At the PBEsol level, BaCaBiF (space group P4/nmm) shows a formation enthalpy of -1.98 eV/atom. According to LAK, Cd₄HfSiO₈ (space group P2/m) has a calculated bandgap energy of 1.94 eV. At the PBEsol level, SrCuSb (space group P4/nmm) (same cell size and shape as SrCuBi) (remark: doubtful: differences from other cells or methods may come from unequal k-meshes, smearings or other settings) shows a bulk modulus K of 37 GPa. According to HSE06, CdAl4Sb4Se (space group R3m) (-1.2% uniaxial strain along [11-20]) has a calculated direct band gap of 1.501 eV, a strain energy of 1.094 meV per atom and a σ (uniaxial, tension positive) of -0.976 GPa. According to r2SCAN, perovskite potassium nickel trifluoride (space group Pm3̄m) (-1.5% equibiaxial strain in (001)) has a volume of 12.5 Å^3/atom. According to PBEsol, Hf₃Ti₃CN₂ (space group P31m) has a formation enthalpy of -1.11 eV/atom. At the r2SCAN level, brookite titania (sheared by +4.5% between the [010] and [001] axes) shows a harmonic mean of the directional hole effective masses of 1.580 mₑ, a strain energy of 6.653 meV per atom and a shearing stress (τ) of 4.354 GPa. As measured, unstrained TiO2 (anatase, I41/amd) has a hole mass of 0.8 m_e. According to HSE06, MoTlOCl₄ (space group C2) (under uniaxial strain of +3% in the [001] direction) has a highest spin magnetic moment among all atomic sites of 0.863 Bohr magnetons. At the PBEsol level, La₂S₂HF (space group P6̄m2) shows a bulk modulus K of 91 GPa. According to PBEsol, FeRh6Pd (space group Pmm2) (remark: not the ground state) has a volume of 13.5 Å^3/atom. According to HISS, Co₆CdHg₂Si₃ (space group Cmmm) (remark: doubtful: a missing or small moment may come from starting with too little spin, or none) has a DOS within ~0.4 eV of E_F of 0.317 states/eV per atom. At the LDA level, TaCoCu2Al4 (space group P4/mmm) shows a DOS within ~0.2 eV of E_F of 0.598 states/eV per atom. According to B3LYP, C₆H₂B₂Cl₂S₄ (space group P1̄) (at 2 gigapascals) has a calculated direct band gap of 4.132 eV. According to OFR2, TiCo₂Si₆ (space group P3̄m1) has a formation enthalpy of -0.41 eV/atom. According to PBEsol, Ti₂IrSi₂ (space group P4/mbm) has an elastic modulus C33 of 272.2 GPa, an elastic modulus C44 of 127.0 GPa, a ν_H of 0.236, a longitudinal wave velocity of the polycrystalline aggregate of 6.746 km/s, a transverse acoustic velocity v_T in polycrystalline form of 3.964 km/s and an elastic-constant Debye temperature T_D of 538.0 K. At the HSE06 level, Cs₄CuHgAs₂ (space group C2/m) (remark: doubtful: it includes the strain energy of another functional's geometry) shows a formation enthalpy of -0.31 eV/atom. At the SOGGA level, Ag₂InF₅ (space group Cmcm) (remark: doubtful: it includes the strain energy of another functional's geometry) shows a formation enthalpy of -1.63 eV/atom. At the r2SCAN level, GeWS₂Se₂ (space group C2/m) shows a DOS within ~0.2 eV of E_F of 0.350 states/eV per atom. According to r2SCAN, Gd₃Fe₃AlGa₂ (space group Amm2) has a DOS within ~0.2 eV of E_F of 0.795 states/eV per atom, a spin polarization around the Fermi energy of -13.79 % and a highest spin magnetic moment among all atomic sites of 6.759 Bohr magnetons. At the rev-vdW-DF2 level, HfSnS₂Te₂ (space group Imma) (+1.2% equibiaxial strain in (001)) shows a calculated bandgap energy of 0.00 eV. According to r²SCAN+D3(BJ), Y₄Bi₂Se₉ (space group P1̄) (same cell size and shape as Bi₂Sb₄Se₉) has a ⟨d_NN⟩ of 2.784 Å and an average Y-site bond length (6 nearest neighbors) of 2.864 Å. At the PBEsol level, YSc₄GaN₆ (space group P2/m) shows a formation enthalpy of -1.66 eV/atom. According to LDA, C₄H₅NO₄Te (space group P1̄) (remark: doubtful) has a m_e* of 1.90 mₑ. At the r2SCAN level, CdScAu (space group P-62m) shows a volume of 20.0 Å^3/atom.